regular Si-N bond near the interface of nitrided SiO2 on 4H-SiC(11-20), 0.8 Å into the 4H-SiC from interface 1, total charge 0, reaction: among the atoms of Si-N + H2O, a step that breaks Si-O and O-H and forms Si-O, Si-O and N-H by r²SCAN+rVV10 (remark: one path at one site in one model; a more direct path may be much lower; not checked against measurements) => energy of the transition state with respect to the neutral site plus free H2O 1.63 eV
regular Zn-O bond near the a-HfO2/a-InGaZn4O7 interface, 0.2 Å into the amorphous HfO2 from interface 1, total charge 0, reaction: among the atoms of Zn-O + H2O, a step that breaks O-Hf and O-H and forms Ga-O, Zn-O, Zn-O, O-Hf and O-H by HSE06 (remark: one path at one site in one model; a more direct path may be much lower; an end point may not be fully relaxed; not checked against measurements) => energy of the transition state with respect to the neutral site plus free H2O 0.82 eV
a regular Si-Si bond near the interface of SiO2 on Si0.5Ge0.5(001) strained to Si, 1.6 Å into the Si0.5Ge0.5 from interface 1, total charge 0, reaction: among the atoms of Si-Si + H2O, a step that breaks Si-Si and O-H and forms Si-O, Si-H and Si-O by r²SCAN+rVV10 (remark: one path at one site in one model; a more direct path may be much lower; not checked against measurements) => energy of the transition state with respect to the neutral site plus free H2O 1.93 eV
a regular In-O bond near the interface of amorphous SiO2 on amorphous InGaZnO4 (model 2), 0.4 Å into the amorphous SiO2 from interface 1, total charge 0, reaction: In-O + H2O → In-OH + H-O by HSE06 (remark: one path at one site in one model; the bonds that change differ from those named; an end point may not be fully relaxed; may include a change elsewhere in the stack; not checked against measurements) => energy of the transition state with respect to the neutral site plus free H2O 2.08 eV, final-state energy relative to the isolated neutral site and gas-phase H2O 1.89 eV
oxygen vacancy near the Si4O5N2/Si(001) interface, 4.7 Å into the amorphous Si4O5N2 from interface 1, total charge 0, reaction: among the atoms of Si-Si + H2O, a step that breaks O-H and forms Si-H by r²SCAN+rVV10 (remark: one path at one site in one model; a more direct path may be much lower; may include a change elsewhere in the stack; not checked against measurements) => energy of the transition state with respect to the neutral site plus free H2O -0.07 eV
a regular Ga-O bond near the interface of amorphous Al2O3 on amorphous InGa3Zn2O8, 0.9 Å into the amorphous InGa3Zn2O8 from interface 2, total charge 0, reaction: Ga-O + H2O → Ga-OH + H-O by HSE06 (remark: one path at one site in one model; not checked against measurements) => energy of the transition state with respect to the neutral site plus free H2O 1.14 eV, final-state energy relative to the isolated neutral site and gas-phase H2O 0.31 eV
regular Al-O bond near the interface of Al2O3 on Al0.25Ga0.75N(0001), 1.6 Å into the amorphous Al2O3 from interface 1, the Ga face, (0001), of Al0.25Ga0.75N against Al2O3, total charge 0, reaction: among the atoms of Al-O + H2O, a step that breaks Ga-O, O-Al, O-Al, Al-O and O-H and forms Ga-O, Al-O, O-H, O-Al, Al-O, Al-O and Al-O by RPBE (remark: one path at one site in one model; a more direct path may be much lower; more than one step, with one saddle converged; not checked against measurements) => energy of the transition state with respect to the neutral site plus free H2O 3.07 eV